[hybrid DFT (HSE06)] tetragonal Pt3RuCa2Si4 (P-4m2, no. 115), neutral vacant Pt site (4-fold site), 40-atom cell: DOS within ~0.4 eV of EF = 0.344 states/eV per atom
[DFT (PBEsol)] LuFeNO (P4/mmm): DOS within ~0.2 eV of EF = 0.672 states/eV per atom, average Fermi velocity = 2.518 10⁵ m/s, spin polarisation near the Fermi level = -71.27 %, modulus of rigidity (Hill average) = 106.2 GPa, VRH Young's modulus = 264.9 GPa, elastic stiffness coefficient c11 = 281.2 GPa
[MS-PBEl] BaAgF6 (C2/m): calculated band gap = 0.00 eV
[DFT (PBEsol)] rhombohedral TiZnF6 (R-3, no. 148), (11-20) surface, 13.3 Å film: average nearest-neighbor distance ⟨dNN⟩ = 1.849 angstrom, film thickness (nucleus to nucleus) = 13.34 angstrom, minimum nearest-neighbour distance = 1.727 angstrom
[PET-MAD-S 1.6 (machine-learned potential)] monoclinic Zn3CdGe2Pb2As8 (C2, no. 5): mean atomic volume = 25.2 Å³/atom
[AM05] C15 Cr2Nb (Fd-3m, no. 227): DOS within ~0.4 eV of EF = 1.139 states/eV per atom
[hybrid DFT (HSE06)] Co2GdB2, film, in (101) orientation,, about 10 Å thick, with Ir for the outermost Co: total magnetic moment per atom = 1.44 μB/atom
[hybrid DFT (HSE06)] rhombohedral PdBa2Se (R-3m, no. 166), (11-20) surface, 6.8 Å film: calculated band gap = 0.63 eV
[r²SCAN+D3(BJ)] Ga4AlN3P2 (C2), Zn substituting for Ga (4-fold site), 1 in 12: cell spin magnetic moment = 1 Bohr magnetons, largest local magnetic moment (spin contribution) = 0.240 Bohr magnetons
[DFT (PBEsol)] D022 Al3Ti (I4/mmm, no. 139): DOS within ~0.4 eV of EF = 0.454 states/eV per atom
[r²SCAN0] rhombohedral CuAuF6 (R-3, no. 148): calculated widest gap in the density of states around EF = 0.950 eV, calculated E_LUMO − E_HOMO = 0.950 eV
[hybrid DFT (HSE06)] tetragonal ordered HgSe0.2Te0.8 (I-4, no. 82): calculated band gap = 0.00 eV